Relaxed structures from a DFT study of Si on Hf's site next to Sr on Hf's site in HfZrO4 (Pc); polar orthorhombic phase, Hf and Zr in alternate (001) planes

They can include metastable forms, forms that only their symmetry keeps from distorting, and reference structures, such as a clean host or a free molecule. Many lattices were held, and may come from another functional. Learned potentials proposed many of the starting structures, and made any amorphous part.

A supercell with the defect (14 Hf, 64 O, 1 Si, 1 Sr and 16 Zr atoms, charge -2), relaxed in r2SCAN:
96
Lattice="10.5309 0 -0.0159 -0.0154 5.0511 10.1562 5.2654 -10.1022 -0.008" pbc="T T T"
Hf 5.43 -8.886 0.035
Hf 8.085 -6.23 0.011
Hf 2.805 -1.167 0.047
O 11.927 -5.25 1.195
O 6.655 -5.219 1.239
O 4.007 -4.872 1.183
O 9.308 -4.834 1.242
O 6.677 -0.193 1.211
O 1.396 -0.128 1.233
O 9.29 0.215 1.242
O 4.07 0.2 1.25
O 11.206 -7.942 1.797
O 8.584 -7.194 1.779
O 13.804 -7.199 1.805
O 5.922 -2.857 1.762
O 11.19 -2.835 1.773
O 8.558 -2.169 1.784
O 5.863 -7.889 1.907
O 3.291 -2.091 1.879
Zr 10.379 -6.206 2.499
Zr 7.708 -3.865 2.506
Zr 12.968 -3.857 2.529
Zr 10.374 -1.151 2.543
Zr 7.713 1.168 2.475
Zr 4.96 -6.088 2.594
Zr 5.085 -1.173 2.569
Zr 2.434 1.221 2.555
O 11.651 -5.092 3.646
O 4.086 -4.377 3.593
O 1.311 -0.286 3.736
O 8.965 0.082 3.719
O 6.492 -5.255 3.827
O 9.08 -4.833 3.793
O 6.44 -0.071 3.785
O 3.85 0.264 3.805
O 7.3 -7.821 4.277
O 7.132 -2.829 4.297
O 9.887 -7.183 4.36
O 14.599 -6.673 4.446
O 12.467 -2.865 4.403
O 9.812 -2.203 4.353
O 4.607 -2.012 4.505
O 7.182 2.236 4.591
Hf 10.721 -3.889 5.009
Sr 10.534 1.37 5.047
Hf 8.1 -6.199 5.052
Hf 5.413 -3.852 5.061
Hf 8.041 -1.188 5.059
Hf 2.759 -1.117 5.051
Hf 5.367 1.181 5.082
Si 13.245 -6.665 5.4
O 12.192 -5.502 6.075
O 6.73 -5.221 6.338
O 9.428 -4.929 6.322
O 6.604 -0.252 6.306
O 3.989 0.217 6.328
O 14.655 -4.778 6.388
O 11.934 -0.276 6.39
O 9.159 0.049 6.419
O 8.624 -2.289 6.823
O 8.59 2.8 6.828
O 11.245 -3.029 6.881
O 5.983 -2.878 6.948
O 3.3 -2.161 6.934
O 3.324 2.86 6.884
O 5.925 2.073 6.968
O 0.72 2.224 7.194
Zr 13.059 -3.927 7.511
Zr 15.659 -6.16 7.635
Zr 7.746 -3.884 7.633
Zr 5.053 -1.2 7.572
Zr 10.38 -1.231 7.564
Zr 7.704 1.046 7.616
Zr 2.423 1.162 7.62
Zr 5.085 3.787 7.619
O 11.766 -5.27 8.783
O 6.482 -5.235 8.914
O 9.121 -4.89 8.887
O 14.371 -4.86 8.899
O 6.492 -0.236 8.874
O 11.738 -0.216 8.883
O 3.854 0.186 8.868
O 9.133 0.165 8.904
O 12.44 -2.901 9.424
O 9.794 -2.221 9.405
O 7.172 2.155 9.426
O 9.786 2.882 9.447
O 7.177 -2.877 9.49
O 4.534 -2.173 9.451
O 4.534 2.864 9.458
O 1.96 2.146 9.565
Hf 10.704 -3.903 10.098
Hf 13.299 -1.182 10.102
Hf 5.423 1.155 10.126
Hf 10.702 1.185 10.126
Hf 8.059 3.847 10.137

A supercell with the defect (14 Hf, 64 O, 1 Si, 1 Sr and 16 Zr atoms, charge -2), relaxed in HSE06:
96
Lattice="10.5309 0 -0.0159 -0.0154 5.0511 10.1562 5.2654 -10.1022 -0.008" pbc="T T T"
Hf 8.083 -6.231 0.02
Hf 8.075 -1.212 -0.012
Hf 5.428 -8.876 0.05
Hf 2.801 -1.169 0.059
O 6.674 -5.2 1.244
O 11.944 -5.234 1.204
O 4.023 -4.887 1.192
O 6.693 -0.179 1.21
O 1.41 -0.111 1.24
O 9.321 -4.844 1.252
O 4.085 0.187 1.254
O 9.303 0.205 1.254
O 11.222 -7.923 1.78
O 8.597 -7.21 1.763
O 13.818 -7.216 1.799
O 5.931 -2.842 1.756
O 11.202 -2.815 1.762
O 8.57 -2.181 1.772
O 5.876 -7.869 1.887
O 3.3 -2.104 1.867
Zr 10.375 -6.205 2.504
Zr 7.708 -3.857 2.518
Zr 12.967 -3.85 2.543
Zr 7.71 1.166 2.481
Zr 4.958 -6.087 2.609
Zr 5.08 -1.174 2.577
Zr 10.373 -1.151 2.553
Zr 2.431 1.228 2.567
O 11.624 -5.069 3.637
O 4.073 -4.39 3.601
O 1.301 -0.276 3.738
O 8.951 0.072 3.725
O 6.478 -5.236 3.831
O 9.062 -4.843 3.798
O 6.42 -0.053 3.778
O 3.834 0.259 3.811
O 7.278 -7.798 4.257
O 9.874 -7.196 4.337
O 7.122 -2.813 4.283
O 9.804 -2.212 4.336
O 14.598 -6.688 4.436
O 12.456 -2.852 4.385
O 4.594 -2.018 4.481
O 7.174 2.245 4.582
Hf 10.716 -3.882 5.015
Hf 8.1 -6.202 5.062
Hf 5.409 -3.845 5.065
Hf 8.043 -1.195 5.074
Hf 2.756 -1.119 5.058
Hf 5.364 1.187 5.089
Sr 10.534 1.362 5.066
Si 13.252 -6.674 5.401
O 12.229 -5.491 6.067
O 6.751 -5.204 6.347
O 9.454 -4.953 6.325
O 6.612 -0.241 6.309
O 3.998 0.204 6.335
O 4.151 -4.784 6.423
O 11.944 -0.273 6.406
O 9.163 0.032 6.436
O 8.643 -2.312 6.808
O 8.602 2.78 6.817
O 11.263 -3.017 6.867
O 5.998 -2.855 6.929
O 3.317 -2.182 6.914
O 3.338 2.836 6.868
O 5.939 2.088 6.957
O 0.743 2.246 7.18
Zr 13.063 -3.932 7.514
Zr 15.663 -6.163 7.649
Zr 7.739 -3.875 7.647
Zr 5.049 -1.203 7.579
Zr 10.382 -1.237 7.577
Zr 7.701 1.046 7.624
Zr 2.42 1.161 7.631
Zr 5.076 3.774 7.636
O 11.748 -5.259 8.777
O 6.465 -5.217 8.919
O 9.102 -4.903 8.889
O 14.352 -4.876 8.904
O 6.477 -0.222 8.874
O 11.722 -0.205 8.89
O 3.837 0.172 8.874
O 9.118 0.154 8.912
O 12.433 -2.89 9.406
O 4.524 -2.185 9.434
O 9.785 -2.234 9.387
O 7.161 2.166 9.413
O 4.522 2.85 9.448
O 9.778 2.871 9.434
O 7.167 -2.86 9.472
O 1.95 2.158 9.551
Hf 10.706 -3.899 10.102
Hf 13.297 -1.189 10.115
Hf 5.423 1.158 10.139
Hf 10.704 1.191 10.139

A supercell with the defect (14 Hf, 64 O, 1 Si, 1 Sr and 16 Zr atoms, charge -2), relaxed in PBEsol:
96
Lattice="10.5309 0 -0.0159 -0.0154 5.0511 10.1562 5.2654 -10.1022 -0.008" pbc="T T T"
Hf 5.434 -8.884 0.03
Hf 8.087 -6.231 0.012
Hf 2.808 -1.17 0.048
O 6.658 -5.215 1.246
O 11.929 -5.249 1.206
O 4.008 -4.871 1.189
O 6.679 -0.192 1.221
O 1.396 -0.129 1.239
O 9.291 0.216 1.246
O 9.31 -4.835 1.251
O 4.071 0.199 1.258
O 11.214 -7.936 1.793
O 8.592 -7.2 1.776
O 13.813 -7.203 1.801
O 5.926 -2.852 1.76
O 11.195 -2.831 1.771
O 8.564 -2.171 1.781
O 5.874 -7.882 1.889
O 3.297 -2.095 1.878
Zr 10.378 -6.205 2.501
Zr 7.706 -3.864 2.507
Zr 12.964 -3.859 2.528
Zr 10.372 -1.146 2.539
Zr 2.43 1.218 2.55
Zr 7.715 1.169 2.475
Zr 4.959 -6.088 2.592
Zr 5.085 -1.171 2.569
O 4.078 -4.385 3.596
O 11.652 -5.093 3.654
O 1.308 -0.283 3.738
O 8.968 0.084 3.72
O 6.493 -5.249 3.827
O 9.08 -4.831 3.797
O 6.442 -0.069 3.79
O 3.848 0.266 3.809
O 7.29 -7.817 4.262
O 7.131 -2.83 4.292
O 9.81 -2.199 4.345
O 9.884 -7.181 4.354
O 14.617 -6.689 4.433
O 12.464 -2.864 4.396
O 4.606 -2.014 4.492
O 7.183 2.24 4.585
Hf 8.098 -6.201 5.05
Hf 10.717 -3.885 5.009
Hf 2.762 -1.116 5.049
Hf 5.413 -3.856 5.059
Hf 8.042 -1.188 5.056
Hf 5.369 1.184 5.083
Sr 10.541 1.36 5.057
Si 13.256 -6.65 5.404
O 12.175 -5.492 6.096
O 6.724 -5.225 6.343
O 9.42 -4.925 6.331
O 6.602 -0.255 6.313
O 3.991 0.215 6.336
O 14.638 -4.801 6.376
O 11.936 -0.276 6.401
O 9.159 0.047 6.427
O 8.627 -2.293 6.818
O 8.598 2.794 6.837
O 11.245 -3.022 6.881
O 5.98 -2.884 6.945
O 3.306 -2.172 6.924
O 3.33 2.853 6.877
O 5.932 2.078 6.965
O 0.728 2.229 7.195
Zr 13.05 -3.929 7.512
Zr 15.656 -6.159 7.637
Zr 7.744 -3.888 7.628
Zr 5.048 -1.201 7.572
Zr 10.375 -1.231 7.568
Zr 7.697 1.041 7.614
Zr 2.422 1.16 7.623
Zr 5.082 3.789 7.617
O 11.762 -5.27 8.791
O 6.482 -5.236 8.917
O 9.119 -4.89 8.891
O 14.37 -4.858 8.897
O 6.488 -0.237 8.877
O 11.735 -0.216 8.889
O 3.851 0.184 8.871
O 9.131 0.165 8.909
O 12.442 -2.903 9.416
O 4.533 -2.172 9.441
O 9.795 -2.219 9.4
O 7.174 2.152 9.422
O 4.534 2.864 9.449
O 9.789 2.887 9.445
O 7.18 -2.878 9.477
O 1.963 2.141 9.562
Hf 10.706 -3.903 10.099
Hf 13.3 -1.183 10.103
Hf 5.426 1.155 10.126
Hf 10.703 1.185 10.127
Hf 8.06 3.847 10.136

A supercell with the defect (14 Hf, 64 O, 1 Si, 1 Sr and 16 Zr atoms, charge -2), relaxed in RPBE:
96
Lattice="10.5309 0 -0.0159 -0.0154 5.0511 10.1562 5.2654 -10.1022 -0.008" pbc="T T T"
Hf 5.433 -8.89 0.02
Hf 8.088 -6.231 0.002
Hf 2.81 -1.169 0.037
O 11.912 -5.264 1.192
O 6.638 -5.235 1.238
O 3.99 -4.855 1.176
O 9.296 -4.822 1.236
O 6.664 -0.204 1.219
O 1.381 -0.145 1.232
O 9.277 0.227 1.234
O 4.054 0.213 1.25
O 11.196 -7.951 1.822
O 8.576 -7.182 1.802
O 13.796 -7.187 1.815
O 5.919 -2.863 1.773
O 11.182 -2.852 1.795
O 8.55 -2.159 1.804
O 5.856 -7.9 1.928
O 3.285 -2.082 1.897
Zr 10.385 -6.199 2.494
Zr 7.705 -3.871 2.494
Zr 12.969 -3.866 2.513
Zr 10.373 -1.147 2.533
Zr 2.432 1.217 2.544
Zr 7.717 1.172 2.472
Zr 4.957 -6.09 2.577
Zr 5.086 -1.17 2.561
O 4.091 -4.373 3.58
O 11.696 -5.13 3.658
O 1.312 -0.295 3.73
O 8.98 0.097 3.71
O 6.503 -5.279 3.814
O 9.101 -4.821 3.78
O 6.458 -0.086 3.786
O 3.863 0.272 3.793
O 7.321 -7.856 4.301
O 7.151 -2.86 4.314
O 9.905 -7.162 4.379
O 14.62 -6.673 4.445
O 12.485 -2.887 4.418
O 9.829 -2.186 4.371
O 4.627 -2.003 4.519
O 7.202 2.231 4.606
Hf 8.099 -6.203 5.038
Hf 10.728 -3.897 4.999
Hf 8.043 -1.187 5.043
Hf 2.759 -1.117 5.041
Sr 10.537 1.378 5.032
Hf 5.41 -3.864 5.054
Hf 5.373 1.183 5.076
Si 13.255 -6.634 5.407
O 12.138 -5.508 6.1
O 6.7 -5.247 6.331
O 9.395 -4.904 6.321
O 14.598 -4.807 6.345
O 6.594 -0.269 6.306
O 3.977 0.227 6.322
O 11.919 -0.278 6.377
O 9.156 0.066 6.402
O 11.226 -3.035 6.9
O 8.599 -2.268 6.853
O 8.581 2.817 6.856
O 3.308 2.877 6.907
O 5.954 -2.914 6.977
O 3.286 -2.155 6.956
O 5.91 2.06 6.992
O 11.225 2.201 7.2
Zr 13.044 -3.929 7.506
Zr 10.353 -6.302 7.592
Zr 15.654 -6.16 7.621
Zr 7.744 -3.9 7.616
Zr 5.052 -1.2 7.563
Zr 10.372 -1.224 7.551
Zr 7.701 1.043 7.602
Zr 2.42 1.157 7.607
O 11.778 -5.286 8.785
O 6.498 -5.257 8.904
O 9.135 -4.874 8.877
O 14.388 -4.841 8.88
O 6.503 -0.255 8.865
O 11.747 -0.231 8.87
O 3.865 0.2 8.852
O 9.144 0.179 8.888
O 12.46 -2.924 9.44
O 9.815 -2.198 9.422
O 7.197 2.133 9.44
O 7.199 -2.902 9.503
O 4.555 -2.15 9.467
O 4.556 2.887 9.466
O 9.806 2.909 9.467
O 1.982 2.122 9.578
Hf 10.703 -3.903 10.096
Hf 13.3 -1.182 10.088
Hf 5.426 1.156 10.112
Hf 10.702 1.186 10.113
Hf 8.058 3.852 10.132
